Computed values

Formula & System & Theory & Remark & Harmonic frequency [cm^-1] & Harmonic wavenumber ν̃ of the deuterated analogue (D instead of H) [cm^-1] \\
\hline
α-cristobalite SiO$_2$(101) with 2.4 trimethylsilyl-capped oxygen atoms and 2.4 OH groups per nm² & band of the Si-O stretch of OH bonded to Si (one mode per cell) at the reacting site after the step O-H* + HfCl4 → O-HfCl3* + HCl, supercell cross-section 1.6 nm² & r2SCAN+rVV10 & such values missed their lab check in r2SCAN+rVV10; one of several forms of this termination; the product may have lower forms & 963 & 943 \\